Calculated properties

| Formula | Symmetry | Theory | Remark | Result |
|---|---|---|---|---|
| Li2Sc2Te3Se | R3m | PET-OMat-S+D3(BJ) (machine-learned potential) | doubtful: the cell and its end members may not have kept one structure | energy of mixing from LiScTe2 and LiScSe2 in the R3m structure 4.585 meV/atom |
| Zn<sub>3</sub>Si<sub>2</sub>GeN<sub>6</sub> | C2/m, #12 | DFT-PBEsol | - | mean electronic relative permittivity 7.306; long-wavelength refractive index (mean over directions) 2.703 |
| ZnCd<sub>3</sub>Te<sub>4</sub> | Pm-3m, #221 | DFT (r2SCAN) | - | formation energy -0.3 eV/atom |
| Rb<sub>2</sub>KAsClF<sub>5</sub> | I4mm, #107 | DFT (r2SCAN) | - | density 2.687 g/cm³; mean distance to the nearest neighbour 2.306 Å; lattice constant a 6.320 Å; lattice constant c 12.85 Å; mean distance from F to its nearest neighbour 1.951 Å; mean distance from Cl to its nearest neighbour 3.198 Å |